compound & symmetry & system & method & remark & ΔE$_{sub}$ [eV] \\
\hline
rhombohedral Ba$_2$LaTaO$_6$ & R$\bar{3}$ & Hf atom occupying a Ba lattice site, 1 in 8 & SOGGA & - & 3.1 \\
cubic Ta$_2$CrRu & Fm$\bar{3}$m & Cu atom occupying a Ru lattice site, 1 in 8 & PBEsol & - & 1.4 \\
trigonal HfZr$_2$PtTe$_8$ & P3m1 & Se atom occupying a Te lattice site (site 3 of 8), 1 in 32 & HSE06+D3(BJ) & - & -0.6 \\
NbWCr2 & P4/mmm & Mo substituting for W, 1 in 8 & SG4 & doubtful: it includes the strain energy of another functional's geometry & 0.1 \\
triclinic Sn$_4$Si$_4$CGe$_7$ & P1 & In atom occupying a Si lattice site (site 4 of 4), 1 in 8 & r²SCAN & - & 0.3 \\
zinc-blende InSb & F$\bar{4}$3m & Au atom occupying an In lattice site, 1 in 16 & mBEEF & doubtful: it includes the strain energy of another functional's geometry & 0.8 \\
Rb2CdSnCl6 & R-3 & Ca substituting for Rb, 1 in 8 & r2SCAN-L & doubtful: it includes the strain energy of another functional's geometry & -0.1 \\
G-phase MnAl$_{12}$ & - & Li atom occupying a Mn lattice site, 1 in 4 & rev-vdW-DF2 & doubtful: it includes the strain energy of another functional's geometry & 1.8 \\
orthorhombic Ag$_3$PS$_4$ & Pmn2$_1$ & Bi atom occupying a S lattice site (site 2 of 3), 1 in 16 & MACE-MPA-0 (machine-learned potential) & - & 1.3 \\
tetragonal AgIn$_5$Te$_8$ & P$\bar{4}$2m & As atom occupying a Te lattice site (next to 3 In), 1 in 16 & SCAN+rVV10 & doubtful: it includes the strain energy of another functional's geometry & 0.7 \\
Ge & P-3m1 & Pd substituting for Ge, 1 in 36 & vdW-DF-cx & doubtful: it includes the strain energy of another functional's geometry & 0.6 \\
orthorhombic AgC$_4$N$_3$ & Ima2 & Pt atom occupying an Ag lattice site, 1 in 6 & vdW-DF-cx & doubtful: it includes the strain energy of another functional's geometry & 1.1 \\
cinnabar HgTe & - & Zr atom occupying a Hg lattice site, 1 in 12 & optB86b-vdW & doubtful: it includes the strain energy of another functional's geometry & -0.9 \\
orthorhombic Cd$_3$Zn$_2$SeTe$_4$ & F222 & P atom occupying a Te lattice site (next to 2 Cd and 2 Zn), 1 in 12 & HSE06 & doubtful: it includes the strain energy of another functional's geometry & 1.9 \\
Mo2S3Te & Pmm2 & Bi substituting for Mo (site 4 of 4), 1 in 8 & optB88-vdW & doubtful: it includes the strain energy of another functional's geometry & 4.9 \\
trigonal Zr$_2$TaSiC$_4$ & P3m1 & Ga atom occupying a Si lattice site, 1 in 4 & r2SCAN+SOC & - & 0.0 \\
monoclinic ordered In$_{0.4}$Al$_{0.6}$Sb & Cm & Ga atom occupying an In lattice site, 1 in 6 & vdW-DF-cx & doubtful: it includes the strain energy of another functional's geometry & -0.1 \\
fluorite-type NpH$_2$ & - & La atom occupying a Np lattice site, 1 in 8 & LDA & not the ground state & -1.8 \\
triclinic Sb$_2$S$_3$ & P$\bar{1}$ & Se atom occupying a S lattice site (site 1 of 6), 1 in 24 & HSE06+D3(BJ) & - & 0.3 \\
ZrSiO4 & I41/amd & Pd substituting for Si, 1 in 6 & WC & doubtful: it includes the strain energy of another functional's geometry & 10.3 \\
rock-salt GaN & Fm-3m & Sb substituting for Ga, 1 in 27 & r²SCAN & doubtful & 3.5 \\
In2Al2PSb3 & Pm & Sn substituting for Sb (site 1 of 3), 1 in 12 & AM05 & doubtful: it includes the strain energy of another functional's geometry & 0.7 \\
hexagonal Ta$_3$V$_7$Ge$_6$ & P$\bar{6}$2m & C atom occupying a Ge lattice site (next to 2 Ge, 2 Ta and 7 V), 1 in 12 & r²SCAN & - & 1.7 \\
orthorhombic Ta$_3$B$_4$ & Immm & Bi atom occupying a Ta lattice site (7-fold site), 1 in 15 & PBEsol & - & 7.4 \\
rhombohedral AgNi$_2$AsO$_6$ & R3 & Pb atom occupying an Ag lattice site, 1 in 4 & SOGGA & doubtful: it includes the strain energy of another functional's geometry & -1.3 \\
monoclinic Y$_3$Ir$_2$Pd & C2/m & Ni atom occupying a Pd lattice site, 1 in 4 & HSE06 & - & 1.3 \\
orthorhombic ordered PbSe$_{0.5}$Te$_{0.5}$ & Pmmn & I atom occupying a Te lattice site, 1 in 8 & HSE06 & doubtful: it includes the strain energy of another functional's geometry & 0.2 \\
monoclinic InAl$_3$B$_4$As$_8$ & Cm & S atom occupying an As lattice site (site 6 of 8), 1 in 24 & r2SCAN+SOC & doubtful: it includes the strain energy of another functional's geometry & 0.8 \\
monoclinic Fe$_3$Co$_4$NiB$_4$ & Cm & Mn atom occupying a Fe lattice site (next to 4 B, 5 Co, 3 Fe and 3 Ni), 1 in 9 & HSE06 & - & 0.0 \\
tetragonal Y$_3$Pd$_2$Ga & P4/mmm & La atom occupying an Y lattice site (8-fold site), 1 in 12 & PBEsol & - & 0.4 \\
RhPd3As8 & R-3 & Au substituting for Pd, 1 in 6 & optB88-vdW & doubtful: it includes the strain energy of another functional's geometry & 0.7 \\
tetragonal SrPd$_2$GaSi & P4/nmm & In atom occupying a Si lattice site, 1 in 8 & MS-PBEl & doubtful: it includes the strain energy of another functional's geometry & 0.0 \\